Simulation summary

When Ag_Al in corundum (Al2O3) (total magnetic moment 1 μB for q = +1 and 2 μB for q = 0) is calculated with DFT-HSE06 (remark: from an extrapolated curve; such barriers missed their lab check, and real ones can be far lower), the classical hole capture barrier at charge 0 from the configuration coordinate diagram is 0.05 eV.